Computed values

Formula  System  Functional  Isotropic ¹⁴N hyperfine coupling a [MHz]  Axial ¹⁴N hyperfine coupling b (A∥ = a + 2b) [MHz]  Quadrupole coupling eQVzz/h of ¹⁴N [MHz]  Field-gradient asymmetry η  Net spin on the atom (in its Voronoi cell) [electrons]  Net s spin on the atom (in its PAW sphere) [electrons]
2H-AlN  Os substituting for Al (OsAl), charge -1, spin 1, about C3v symmetry, nucleus: N with 3 Al at 1.82 to 1.85 Å and 1 Os at 2.12 Å, 2.12 Å from the atom with the most spin, mean of 3 alike  HSE06 hybrid DFT  2.14  -1.41  1.28  0.06  0.116  0.002